Simulation summary

At the r²SCAN level, an O atom (bonded to 2 In and 2 Zn; 2.57 Å from the defect) at an O vacancy holding one H (charge -1; as H on metal; the missing O was bonded to 2 In, 1 Ga and 1 Zn; nearest metals Zn at 1.8 Å, In at 1.8 Å, Ga at 1.9 Å, In at 2.7 Å and Ga at 3.3 Å) in non-crystalline InGaZnO4 formed by cooling at 270 kelvin per picosecond (remark: such values missed their lab check; a learned potential made the glass; it may ionize in a larger cell; metals trap two of the electrons, and in HSE06 such forms are almost never as stable as charge +1; includes a lasting rearrangement of the glass) shows a ¹⁷O quadrupolar coupling constant C_Q of 4.67 MHz and an electric field gradient asymmetry parameter of 0.55.